DFT results

Compound; Symmetry; System; Functional; Remark; Result
HCO adsorbed on the Al/Co-terminated CoAl(110) surface; -; -; rev-vdW-DF2; -; "shortest bond from adsorbate C to surface Co 1.87 Å; shortest bond from adsorbate C to surface Al 2.48 Å; shortest bond from adsorbate O to surface Al 1.90 Å; shortest bond from adsorbate O to surface Co 2.04 Å; C-H bond length within the adsorbate 1.11 Å; C-O bond length within the adsorbate 1.37 Å"
copper; Fm-3m; S interstitial (S_{i}), H2S and H2 partial pressures of 1 bar each, compound formation neglected; RPBE on rescaled r2SCAN geometries; not checked against measurements; "log10 of the solubility in S atoms per host atom (100 °C) -39.8; log10 of the solubility in S atoms per host atom (400 °C) -23.2; log10 of the solubility in S atoms per host atom (800 °C) -15.3"
Ni–Ba pair (neutral atoms, isolated); -; lowest state identified, spin-unrestricted SCF; scalar-relativistic LDA; unlike r2SCAN's; net number of unpaired spins (0.6 Å apart) 2
clean W(110) vs. SiOCH modelled as methylated a-SiO2 with 2.8 Si-CH3/nm² and 1.4 OH/nm²; -; "initial uptake of pentakis(dimethylamido)tantalum after the inhibitor acetic acid (100 Pa; a full layer wherever it stays), precursor pressure at the surface 10 Pa"; transition-state theory on optB88-vdW//r2SCAN+rVV10 (no better than guessing on published processes); "r2SCAN+rVV10 missed its lab check on sticking probabilities; first steps on ideal surfaces, not a film's selectivity; one patch of a glass that a learned potential made; the slab may have a lower form; this approach missed its lab check on selectivity; uptake on W(110) is rough"; "log10 of the uptake rate on W(110) over that on SiOCH (150 °C) -83.4; log10 of the uptake rate on W(110) over that on SiOCH (250 °C) -68.3; log10 of the uptake rate on W(110) over that on SiOCH (350 °C) -58.0"
alpha-quartz silicon dioxide; -; B–P defect pair (B_{Si}–P_{Si}), charge -1, spin 1/2, about C1 symmetry, nucleus: O with 1 P at 1.61 Å and 1 Si at 1.62 Å, 1.61 Å from the atom with the most spin, the higher in isotropic coupling's size of 2 such; r2SCAN on HSE06 geometries; this charge is never the stable one; "quadrupole coupling eQVzz/h of ¹⁷O -7.40 MHz; net spin on the atom (in its Voronoi cell) 0.028 electrons"
clean Rh(111) surface; -; "C atom (bonded to O and Co, and to 3 Rh of the surface; one of 2 alike) of intact adsorbed dicobalt hexacarbonyl tert-butylacetylene, coverage 1.01 × 10¹⁴ cm⁻²"; r2SCAN+rVV10; at best metastable, as a reacted form is lower; "bond length C-O 1.23 Å; bond length C-Co 1.95 Å; shortest bond length C-Rh (to the surface) 2.03 Å; longest bond length C-Rh (to the surface) 2.31 Å; height above the adsorbate-free surface's top heavy atom 1.6 Å"
V_O + 2 F near the amorphous SiO2/amorphous InGaZnO4 interface, model 2; -; depth in a-InGaZnO4 = 1.2 Å, relative to interface 1; r2SCAN meta-GGA; "one site in one model; not checked against measurements"; binding energy (positive if bound) relative to 2 free F atoms (charge 0 before and after) 9.83 eV
an isolated pair of neutral Na and Re atoms; -; lowest electronic state found; scalar-relativistic r2SCAN; -; "highest occupied orbital energy (0.6 Å apart) -5.32 eV; highest occupied orbital energy (0.7 Å apart) -4.79 eV; highest occupied orbital energy (0.8 Å apart) -4.37 eV; highest occupied orbital energy (0.9 Å apart) -3.60 eV; highest occupied orbital energy (1 Å apart) -3.07 eV; highest occupied orbital energy (1.1 Å apart) -3.52 eV"
the reaction MoO(NH3)Cl3* → MoO(NH2)Cl3* + H* on Mo/N-terminated β-Mo2N(001); -; -; harmonic transition-state theory on rev-vdW-DF2; this method missed its lab check on barriers; "log10 of the forward rate constant in s⁻¹ (200 °C) -0.6; log10 of the forward rate constant in s⁻¹ (300 °C) 1.7; log10 of the forward rate constant in s⁻¹ (400 °C) 3.3; log10 of the backward rate constant in s⁻¹ (300 °C, per site at unit coverages) -0.5"
second transition state in the aqueous cleavage of the Si-H bond of Si(OSiH3)3-H (a cluster model of silicon's native oxide) by H2F3⁻; -; "3 further explicit waters, etchant at 1 mol/L, associative path; at this point: Si-F forms and H transfer"; B3LYP-D4/C-PCM; -; "Si-H distance (bond to the leaving group) 1.491 Å; magnitude of the imaginary frequency 101 cm-1; Si-F distance (forming bond) 2.358 Å; angle between the forming bond and the bond to the leaving group 78 degrees"
one Ni adatom on unsupported pentagonal single-layer PdSe2; -; -; dielectric-dependent range-separated hybrid r2SCAN; -; "most stable charge with Fermi level in mid gap 0.00 e; highest stable charge 0.00 e; lowest stable charge -1 e"
Pt(MeCp)Me3 adsorbed on Si0.5Ge0.5(100), with OH on each dimer's Si and H on its Ge, on alternate sides of the row; -; molecularly adsorbed at 0.82 per nm²; rev-vdW-DF2//r2SCAN+rVV10; "not checked against measurements; one random arrangement of the alloy"; adsorption energy (negative if bound) -0.68 eV
monoclinic HfO2; P21/c; interstitial W, charge -1, spin 1/2, about C1 symmetry, nucleus: O with 3 Hf at 2.10 to 2.17 Å and 1 W at 2.17 Å, 2.17 Å from the atom with the most spin; r2SCAN on HSE06 geometries; in a test radical the isotropic part was over 25% off the all-electron value; "isotropic ¹⁷O hyperfine coupling a -4.34 MHz; axial ¹⁷O hyperfine coupling b (A∥ = a + 2b) -2.67 MHz"
a-InGaZnO4 (cooling rate 3 K/ps); -; "Ga atom (bonded to 4 O; 3.88 Å from the defect) at an O vacancy holding one H (charge +1; as H on metal; the missing O was bonded to 1 In, 1 Ga and 1 Zn; nearest metals In at 1.7 Å, Ga at 2.1 Å, Zn at 2.2 Å, Zn at 2.8 Å and Ga at 3.0 Å)"; r2SCAN meta-GGA; "not checked against measurements; a learned potential made the glass; without the cell's charged background, about 0.2 eV higher per unit of positive charge; with the core hole its sign may differ"; "initial-state Ga 1s binding-energy shift (relative to its element's mean in the defect-free film) -0.01 eV; initial-state Ga 1s binding-energy shift (relative to the same atom without the defect) 0.02 eV"
amorphous In-Ga mixed oxide with a molar In-to-Ga ratio of 3:1; -; O atom (bonded to 2 In and 1 Ga at 1.80 to 2.12 Å), quenched structure 3, no defects; LAK on r2SCAN geometries; "such values missed their lab check; a learned potential made the glass"; quadrupole coupling C_Q of ¹⁷O 4.78 MHz
intermediate in the aqueous oxidation of the Si-Si bond of Si(OSiH3)(SiH3)2-SiH3 (a cluster model of silicon under its native oxide) by H2O2; -; "3 further explicit waters, etchant at 1 mol/L, multistep oxidation; at this point: adduct"; ωB97M-V/SMD//B3LYP-D4; -; "Si-Si Wiberg bond order (bond to the leaving group) 0.94; intrinsic atomic orbital charge on the central Si 0.55 e; intrinsic atomic orbital charge on the leaving Si 0.36 e"
gaseous CrO2; -; name: chromium dioxide; ωB97M-V//ωB97X-D3(BJ); spin-contaminated; "O 2p share of the orbital emptied by vertical ionization 66 %; Cr 3d share of the orbital emptied by vertical ionization 28 %; share of the orbital emptied by vertical ionization that lies outside the free atoms' occupied shells 5 %; root-mean-square radius of the orbital emptied by vertical ionization 1.5 Å"
HCOOH* dissociation to HCOO* + H* on F/Ir(111) with 11.6 F atoms/nm²; -; 1.03 nm² surface supercell; rev-vdW-DF2; "this method missed its lab check on clean surfaces' barriers; the barrier may be too high, as the path starts above the reactants' lowest state"; "activation barrier from the adsorbed reactant 1.00 eV; reverse activation barrier from the separately adsorbed products 1.12 eV; energy of the transition state less that on the clean surface, both relative to the gas -0.36 eV"
bare, unpassivated (100) TiN; -; C atom (bonded to 3 H and C) of intact adsorbed EtOH, coverage 0.86 × 10¹⁴ cm⁻²; PBEsol ΔSCF on r2SCAN+rVV10 geometries; "its lab check passed, but had no case like this; the hole is probably overscreened in this small cell"; core-level C 1s binding energy (from the Fermi level, calibrated to one measured line) 286.28 eV
magnesium aluminum oxide spinel; -; F interstitial (F_{i}), chemical potentials referenced to the elemental phases; r2SCAN with HSE06 band edges; "a lower state may be missing; not checked against measurements"; "formation energy with Fermi level in mid gap 0.27 eV; most stable charge with Fermi level in mid gap -1 e"
Ru(0001) surface covered by disordered RuO2 with 3.8 OH/nm² (Ru native-oxide model); -; tricarbonyl(trimethylenemethane)ruthenium adsorbed, supercell area 1.57 nm², p_gas = 10 Pa; transition-state theory on optB88-vdW//r2SCAN+rVV10; "not checked against measurements; includes a change of the surface's moments; its electronic state is in doubt; one patch of a glass that a learned potential made; the adsorbed molecule has a nearly broken bond"; log10 of the equilibrium fractional coverage by the intact molecule, ignoring reactions (250 °C) -8.7
amorphous In-Ga-Zn oxide (In:Ga:Zn = 2:1:1); -; "O atom (bonded to 3 In and 1 Ga; 2.74 Å from the defect) at an O vacancy holding two H (charge 0; as two H on metals; the missing O was bonded to 3 In and 1 Zn; nearest metals In at 2.0 Å, In at 2.2 Å, In at 2.3 Å, Zn at 3.1 Å and Ga at 3.6 Å)"; r2SCAN meta-GGA; "such values missed their lab check; a learned potential made the glass"; "quadrupole coupling C_Q of ¹⁷O 2.48 MHz; field-gradient asymmetry η 0.60"
SiH2I* -> SiHI* + H* on RhSi(011) with the MnP structure, Si-terminated, in the b < a < c setting; -; -; optB88-vdW//rev-vdW-DF2; the same calculation in rev-vdW-DF2 missed its lab check; activation barrier from the adsorbed reactant 0.42 eV
CH3 adsorbed on Al-terminated θ-CuAl2(001) precovered with 2.2 acac per nm²; -; 1.83 nm² cell, acac: acetylacetonate; r2SCAN+rVV10//rev-vdW-DF2; "the same calculation in rev-vdW-DF2 missed its lab check on clean surfaces; the surface itself rearranges; the layer rearranges into a higher form than its reference, and a lower one may exist; the layer has a lower arrangement that the search missed"; adsorption energy (negative if bound) -2.14 eV
gaseous HfCp2Cl2; -; at 10 Pa with 100 Pa N2 as the bath gas; unimolecular rate theory on ωB97M(2)//PBE0-D3(BJ); the same calculation in ωB97M-V missed its lab check on main-group rates; "log10 of an upper bound on the total one-step unimolecular decomposition rate in s⁻¹ (100 °C) -35.3; log10 of an upper bound on the total one-step unimolecular decomposition rate in s⁻¹ (200 °C) -23.4; log10 of an upper bound on the total one-step unimolecular decomposition rate in s⁻¹ (300 °C) -15.8; log10 of an upper bound on the total one-step unimolecular decomposition rate in s⁻¹ (400 °C) -10.4; temperature at which an upper bound on the total one-step unimolecular decomposition rate reaches 0.01 s⁻¹ 655 °C"
amorphous phase of In-Ga-Zn-O with 2:3:1 cation stoichiometry; -; "O vacancy (charge +1; the missing O was bonded to 2 In and 1 Ga; nearest metals Ga at 1.6 Å, In at 2.5 Å, In at 2.6 Å, Zn at 2.9 Å and Ga at 2.9 Å)"; HSE06 on r2SCAN geometries; "not checked against measurements; a learned potential made the glass; this form is never the stable one in HSE06"; "standard deviation of the whole ESR pattern from In, Ga and H hyperfine splittings 106.2 mT; standard deviation of the whole ESR pattern from In, Ga and H hyperfine splittings (without the nucleus that adds most) 68.8 mT; participation ratio of the spin (as a share of a cell of about 170 atoms) 0.036"
an isolated pair of neutral Li and N atoms; -; lowest electronic state found, the interaction energy over the bare nuclei's repulsion; scalar-relativistic r2SCAN; not checked against measurements; "screening function (0.6 Å apart) 0.0707; screening function (0.7 Å apart) 0.0529; screening function (0.8 Å apart) 0.0408; screening function (0.9 Å apart) 0.0313; screening function (1 Å apart) 0.0234; screening function (1.1 Å apart) 0.0163"
hydroxylated wz-ZnO(0001) (5.6 μ-OH nm⁻²); -; "N atom (in C6H18N3Zr; bonded to 2 C and Zr) of the adsorbed product of the step O-H* + Zr(NMe2)4 → O-Zr(NMe2)3* + HNMe2, coverage 0.92 × 10¹⁴ cm⁻²"; PBEsol ΔSCF on r2SCAN+rVV10 geometries; "not checked against measurements; the slab has an unscreened polarization field; the product may have lower forms"; core-level N 1s binding-energy shift (relative to N bonded to 2 C and Zr in gaseous Zr(NMe2)4) -1.76 eV
cassiterite (stannic oxide); -; F–vacancy defect pair (F_{O}–v_{Sn}), charge -3, atom: F with 2 Sn at 2.04 to 2.08 Å, part of the defect; PBEsol ΔSCF on r2SCAN geometries; such values missed their lab check, which had only other elements; core-level F 1s binding-energy shift (relative to F on O's site at charge +1) -2.13 eV
hydroxylated m-ZrO2(-111), bridging OH coverage 4.5 nm⁻²; -; "reaction O-H* + Ru(tmm)(CO)3 → O-Ru(CO)3(tmm·H)* (Ru(tmm)(CO)3 = tricarbonyl(trimethylenemethane)ruthenium) at a full inhibitor layer of trimethoxy(propyl)silane (bound by Si(nPr)(OMe)3 + H* → SiC5H13O2* + CH4O; 2.3 per nm²), less one molecule per cell,, 1.33 nm² surface unit cell"; rev-vdW-DF2//r2SCAN+rVV10; "not checked against measurements; from a constrained structure, not a true saddle; the true top may be higher"; "transition-state energy (relative to the separated reactants) 0.24 eV; activation barrier (from the adsorbed state) 1.11 eV; shift of the transition-state energy by the inhibitor (inhibited less uninhibited surface, each at its best site) -0.14 eV"
Al7BN8; Cm; Ti-on-Al substitution (Ti_{Al}), chemically ordered alloy, 4b site, 4 N neighbors, mean bond length 1.90 Å; HSE06 hybrid DFT; "less sure for a partly filled d or f shell; the host's gap may be too narrow; this method missed its lab check"; "transition level above valence band (+1/0) 3.12 eV; transition level below conduction band (+1/0) 1.93 eV; transition level above valence band (0/-1) 4.38 eV; transition level below conduction band (0/-1) 0.68 eV"
InP(110) surface carrying 10.9 adsorbed fluorine atoms per nm², with no adsorbates beforehand; -; surface unit cell of 1.47 nm²; r2SCAN+rVV10; a rebuilt layer, which a real surface needn't reach; number of broken back bonds in the cell 6